Computed values

PBEsol predicts that hafnium nitride (HfN) [P6_3/mmc] has a lattice constant a of 3.120 Å, a lattice constant c of 5.379 Å, a density of 14.10 g/cm³, a mean distance to the nearest neighbour of 2.248 Å and a shortest distance from Hf to another atom of 2.248 Å. When HfN (cubic, Fm-3m) is measured, the density is 13.84 g/cm³ (theoretical).
PBEsol predicts that a sheet of InTe (on the lattice of InSe) has an electron affinity of 3.7 eV.
PET-OMat-S (machine-learned potential) predicts that Rb5Cl3Br2 [Immm] (remark: without LO-TO splitting) has a top optical phonon of 131 cm⁻¹.
PBEsol gives lanthanum yttrium oxide (LaYO3) [P3m1] (+1% isotropic strain within the (0001) plane) (remark: without LO-TO splitting) a top optical phonon of 492 cm⁻¹.